Computed values

At the one-shot HSE06 on r2SCAN+rVV10 orbitals and geometries level, a (111)-cut slab of r-phase (R3) HfO2 with 5 cationic layers and vacuum on both sides (indexed on a 5.1 × 5.1 × 5.1 Å cell, with 2 H2O taken up on each face per 44 Å² cell, faces named by its polarization as cut) (remark: not checked against measurements) shows a relative energy of the parent bulk polymorph, referenced to bulk monoclinic P21/c of 211.0 meV per cation.
At the PBEsol on r2SCAN+rVV10 geometries level, a slab model of the orthorhombic Pca21 ZrO2 (100) surface (free-standing, 3 cation layers) (polar axis along c, clean surfaces) (remark: not checked against measurements) shows a relative energy of the parent bulk polymorph, referenced to bulk monoclinic P21/c of 52.3 meV per cation.
According to r2SCAN+rVV10, a slab model of the orthorhombic Pca21 Hf0.5Zr0.5O2 (001) surface (free-standing, 6 cation layers) (alternating hafnium and zirconium planes, polar direction c, 1 by 2 cell of area 53 Å² in which the positive face gains 1 F⁻ and the negative face has 1 O replaced by F) (remark: not checked against measurements) has a relative energy of the parent bulk polymorph, referenced to bulk monoclinic P21/c of 39.3 meV per cation and a vacuum level of the positively polarized surface relative to the negatively polarized surface of -0.10 eV.